Simulation summary

1. H-terminated GaP(001)-(2×2), reaction InCH3(g) → InCH3* (adsorption of a growth species), one H on each dimer, 1.18 nm² cell: HSE06-D3(BJ)//r²SCAN+rVV10 (remark: its k-points omit Γ, so the gap may be too wide) calculated gap of the thin slab with its surface states (before adsorption) 2.46 eV, highest occupied level of the slab (before adsorption, relative to vacuum) -5.35 eV, lowest unoccupied level of the slab (before adsorption, relative to vacuum) -2.90 eV, calculated gap of the thin slab with its surface states (with the molecule adsorbed) 2.04 eV, highest occupied level of the slab (with the molecule adsorbed, relative to vacuum) -5.03 eV, lowest unoccupied level of the slab (with the molecule adsorbed, relative to vacuum) -2.98 eV
2. Cl at the Σ9 symmetric tilt grain boundary with [11̄0] tilt axis and (221) habit plane in fcc Rh, 1 solute atom per 0.87 nm²: DFT-PBEsol (remark: the same calculation in r2SCAN missed its lab check) segregation energy from a substitutional site in bulk Rh (negative if bound) (most stable site) -1.22 eV
3. amorphous phase of InGaZnO₄ (3 K/ps quench), O atom (neighbours Ga at 1.89 Å (which has 5 O), In at 2.17 Å (6 O), In at 2.24 Å (6 O), In at 2.36 Å (6 O)), no defects, quench #4: DFT-r2SCAN (remark: not checked against measurements; a learned potential made the glass) initial-state O 1s binding-energy shift (relative to its element's mean in the defect-free film) 0.19 eV
4. isolated neutral Ge–Nb diatomic system, lowest of the calculated electronic states: scalar-relativistic r²SCAN energy of the next electron configuration found above the lowest (0.35 Å apart) 0.92 eV, energy of the next electron configuration found above the lowest (0.4 Å apart) 0.10 eV, energy of the next electron configuration found above the lowest (0.45 Å apart) 0.33 eV, energy of the next electron configuration found above the lowest (0.6 Å apart) 0.07 eV, energy of the next electron configuration found above the lowest (0.7 Å apart) 0.60 eV, energy of the next electron configuration found above the lowest (1 Å apart) 0.82 eV
5. hydroxylated monoclinic HfO₂(1̄11) surface (2.3 terminal OH/nm², 2.3 bridging OH/nm²), F atom (in C2F3O2; bonded to C; one of 3 alike) of reacted CF3COOH (split into C2F3O2 (on Hf) and H (on O)), adsorption density 0.76 nm⁻²: PBEsol ΔSCF on r²SCAN+rVV10 geometries (remark: its lab check passed, but had no case like this; other products may be lower) core-level F 1s binding energy (from the vacuum level of the adsorbate-free surface, calibrated to one measured line) 693.47 eV
6. amorphous InGaZnO_x (In/Ga/Zn molar ratio 1/3/6), Ga atom (neighbours O at 1.82, 1.89 and 1.90 Å; H at 1.55 Å; nearest metal Zn at 2.90 Å; 1.55 Å from the defect) at an O vacancy holding one H (charge +1; as H on metal; the missing O was bonded to 2 Ga and 1 Zn; nearest metals Ga at 1.8 Å, Zn at 2.3 Å, Ga at 2.3 Å, Zn at 3.1 Å and Ga at 3.1 Å): LAK ΔSCF on r²SCAN geometries (remark: not checked against measurements; a learned potential made the glass; without the cell's charged background, about 0.2 eV higher per unit of positive charge) core-level Ga 2p binding-energy shift (relative to its element's mean in the defect-free film) -0.11 eV
7. benzene adsorbed on bare monoclinic WO3(001), intact molecule, surface coverage 0.92 nm^-2: r²SCAN+rVV10 deformation energy of the surface 0.06 eV, deformation energy of the adsorbate 0.01 eV, interaction energy of the deformed adsorbate and surface -0.67 eV, nonlocal dispersion term of the adsorption energy -0.38 eV
8. dissociation of adsorbed CH₃CH into adsorbed CH₃ and CH on the Si-terminated Mo₃Si(110) surface: RPBE//rev-vdW-DF2 (remark: not checked against measurements) reaction energy (each species adsorbed separately) -0.01 eV
9. shorted thin-film capacitor of wurtzite-structured Al₀.₆₇Sc₀.₃₃N(0001) with Ti-terminated TiN(111) as top and bottom electrodes, 8 cation planes thick, ordered alloy with zigzag chains of the rarer cation, rock-salt TiN strained to fit the film, single domain, with 1/3 N added for each outermost cation at its top interface, polarized away from the top interface: LDA on r²SCAN+rVV10 geometries (remark: not checked against measurements; the electrode is strained by up to 5.6%; an interface reacted; carriers spilled into the film in r2SCAN+rVV10, so barriers and fields reflect a pinned band edge, not the interface) shift of the top interface's electron barrier from the stoichiometric interface's -0.97 eV
10. OH on F-precovered Mo(110) (10.7 F/nm²), cell cross-section 1.12 nm^2: rev-vdW-DF2 (remark: the layer has a lower arrangement that the search missed) net Bader charge on the adsorbate -0.55 e, work function change on adsorption -0.28 eV, highest harmonic wavenumber of the adsorbate 3580 cm-1
11. alpha-quartz SiO₂, bismuth-on-silicon substitution (BiSi), overall spin moment 1 μB when the defect charge is 0, 0 μB when it is -1: HISS (remark: such values missed their lab check) relaxation energy (charge 0, from the geometry of charge -1) 1.48 eV, relaxation energy (charge -1, from the geometry of charge 0) 1.51 eV
12. gas-phase reaction ZrMeCl3 → ZrMeCl2 + Cl: a collision-limit estimate on PBE0-D3(BJ) (remark: not checked against measurements) log10 of an upper bound on the high-pressure rate constant in s⁻¹ (200 °C) -36.9, log10 of an upper bound on the high-pressure rate constant in s⁻¹ (300 °C) -27.4, log10 of an upper bound on the high-pressure rate constant in s⁻¹ (400 °C) -20.8